Calculated properties

compound & system & theory & remark & interlayer binding energy in AbC AbC stacking [meV/Å^2] & interlayer slip barrier from AbC AbC stacking [meV per unit cell] & ΔE$_{b}$/A for sliding out of AbC AbC stacking [meV/Å^2] & sliding barrier out of AbC BcA stacking [meV per unit cell] & interlayer shear strength τ$_{s}$ out of AbC AbC stacking [MPa] \\
\hline
ZrSSe (S-Zr-Se from the bottom) on HfSe$_{2}$ bilayer sliding from AbC AbC to AbC BcA stacking & registry given bottom first, anions in caps, strained to a shared lattice constant a & rev-vdW-DF2 & not checked against measurements; sensitive to the choice of valence shells & 19.57 & 33.41 & 2.783 & 2.51 & 492 \\